First-principles data

Formula	Theory	Remark	Result
CaTe(100) covered by ScAl3(100)	r²SCAN+rVV10	this method failed a lab check: work of separation	work of separation 0.61 J/m²
InGaO3(10-12) covered by Pt2Ge(10-11)	r²SCAN+rVV10	this method failed a lab check: work of separation	work of separation 1.72 J/m²
Cu(001) on YVO4(110) (zircon structure)	r²SCAN+rVV10	this method failed a lab check: a work of adhesion's change between two substrates	work of separation 0.84 J/m²; work of adhesion (at most twice the metal's surface energy) 0.84 J/m²; contact angle 126 degrees
RuS2(100) covered by Sb(01-15)	r²SCAN+rVV10	this method failed a lab check: work of separation	work of separation 0.70 J/m²